Computed values

Al3GaB2P6 [Cm, no. 8] by PBE => mean nearest-neighbour (NN) separation for phosphorus 2.088 Å